Calculated properties

* phi-AgIn2 (I4/mcm): DFT (r2SCAN) density of states within about 0.4 eV of the Fermi energy 0.368 states/eV per atom
* Rh12Ce4Si (Im-3m, cubic), neutral vacancy on the Ce sublattice (VCe), supercell size: 34 atoms, reference: pure elements: hybrid DFT (HSE06) (remark: doubtful: it includes the strain energy of another functional's geometry) defect formation enthalpy ΔHf 6.85 eV
* Al2In3AsSb4(100) surface (I-4m2, tetragonal), 4.5 Å thick film: DFT-PBEsol calculated minimum direct band gap 0.529 eV
* Pd8Rh(110) surface (I4/mmm, tetragonal), 11.6 Å thick film: r2SCAN+SOC E_vac − EF 5.05 eV
* ZnCd4S4Te(100) surface (I-4m2, tetragonal), 6.2 Å thick film: DFT-PBEsol ionization potential (IP) 5.12 eV
* Ni2ScGe2(100) surface (I4/mmm, tetragonal), 3.9 Å thick film: vdW-DF-C09 density of states within about 0.2 eV of the Fermi energy 0.644 states/eV per atom
* CoMgK2H6(11-20) surface (P-3m1, trigonal), 11.5 Å thick film: r2SCAN+rVV10 E_vac − EF 2.63 eV
* AlGa8Pd6 (R-3, rhombohedral), neutral vacancy on the Pd sublattice (VPd), supercell size: 30 atoms, reference: pure elements: DFT-PBEsol defect formation enthalpy ΔHf 1.88 eV
* MoFeSr2O6(100) surface (I4/m, tetragonal), 5.5 Å thick film: PBEsol+SOC ionization potential (IP) 3.02 eV
* SrCaSn (F-43m), (110) surface, 10.9 Å film: hybrid DFT (HSE06) calculated minimum direct band gap 1.017 eV
* RbMnVCl6 (P312), (11-20) surface, 12.6 Å film: hybrid DFT (HSE06) ionization potential (IP) 7.54 eV
* Zn2IrTa(100) surface (I-4m2, tetragonal), 6.3 Å thick film: DFT-PBEsol E_vac − EF 4.69 eV
* MnIr3 (P63/mmc): DFT-PBEsol (remark: not the ground state) net magnetic moment μ 0.39 μB/atom
* NbYSi(100) surface (I4/mmm, tetragonal), 5.9 Å thick film: hybrid DFT (HSE06) density of states within about 0.2 eV of the Fermi energy 0.713 states/eV per atom
* A15 Mo3Pt (Pm-3n), Li substituting for Pt, 1 in 8: PET-OMat-S (machine-learned potential) substitution energy 1.74 eV
* VGeSb(100) surface (P4/nmm, tetragonal), 9.0 Å thick film: PBEsol+DMFT largest screened d-shell local moment in the paramagnetic phase 1.690 Bohr magnetons, largest instantaneous d-shell moment m_inst 2.482 Bohr magnetons
* Al2WNb3C2 (P3m1, trigonal), neutral vacancy on the Al sublattice (VAl) (next to 6 Al and 6 Nb), 32 atoms per supercell: DFT-PBEsol density of states within about 0.4 eV of the Fermi energy 0.466 states/eV per atom
* AgCu3Au4Sn4 (C2/m), (010) surface, 6.5 Å film: DFT-PBEsol surface energy γ 0.75 J/m²
* Zn2WTi5 (I4/mmm, tetragonal), Hf-for-Ti substitution (HfTi) (next to 8 Ti, 2 W and 4 Zn), on 1 of 20 sublattice sites: r2SCAN+SOC density of states within about 0.4 eV of the Fermi energy 1.190 states/eV per atom
* hexagonal InYO3 (P6_3cm, hexagonal), Te-for-In substitution (TeIn), on 1 of 6 sublattice sites: DFT (r2SCAN) (remark: doubtful) substitution energy 3.97 eV
* chalcopyrite ZnGeP2 (I-42d): DFT (r2SCAN) C44 71.17 GPa, ν_VRH 0.231, longitudinal acoustic velocity (polycrystalline average) 6.158 km s⁻¹, transverse sound velocity vt of the polycrystalline aggregate 3.643 km s⁻¹, elastic-constant Debye temperature TD 443.4 K; vs measured: Debye temperature = 420 K (chalcopyrite)
* GaPdMg (I4mm, tetragonal), neutral Pd-on-Ga antisite defect (PdGa), 27 atoms per supercell: SCAN+rVV10 density of states within about 0.4 eV of the Fermi energy 0.321 states/eV per atom
* LiNa2PSe4(100) surface (I-4, tetragonal), 7.1 Å thick film: HISS electron affinity χ 3.37 eV
* AlGa2B5N8 (Pm, monoclinic), neutral Li interstitial defect (Li_i), 32 atoms per supercell: DFT (r2SCAN) M_tot per cell 1 Bohr magnetons, maximum site-projected spin moment 0.066 Bohr magnetons
* AgPt2Mg4 (R-3m, rhombohedral), neutral H interstitial defect (H_i), supercell size: 28 atoms, reference: pure elements: hybrid DFT (HSE06) (remark: doubtful: it includes the strain energy of another functional's geometry) defect formation enthalpy ΔHf -0.05 eV
* PbCoRuO6 (P312, trigonal), neutral Pb self-interstitial (Pb_i), 27 atoms per supercell: PBEsol+DMFT largest screened d-shell local moment in the paramagnetic phase 1.754 Bohr magnetons, largest instantaneous d-shell moment m_inst 2.273 Bohr magnetons
* CrLi2NaO4(100) surface (I-42m, tetragonal), 10.0 Å thick film: WC (remark: doubtful: it includes the strain energy of another functional's geometry) surface energy γ 0.69 J/m²
* Ru5Rh7 (P2/m): hybrid DFT (HSE06) density of states within about 0.4 eV of the Fermi energy 0.737 states/eV per atom
* Sr2ScBiO6 (R-3), (11-20) surface, 8.7 Å film: DFT (r2SCAN) ionization potential (IP) 6.13 eV
* Zn8Ti3Zr (P3m1, trigonal): PBEsol+DMFT largest screened d-shell local moment in the paramagnetic phase 0.997 Bohr magnetons, largest instantaneous d-shell moment m_inst 1.929 Bohr magnetons
* Pb5S3Te2(010) surface (R-3m, rhombohedral), 8.7 Å thick film: rSCAN ionization potential (IP) 4.82 eV
* GaInP2 (P3m1, trigonal), neutral vacancy on the In sublattice (VIn), supercell size: 36 atoms, reference: pure elements: DFT (LDA) (remark: doubtful: it includes the strain energy of another functional's geometry) defect formation enthalpy ΔHf 3.84 eV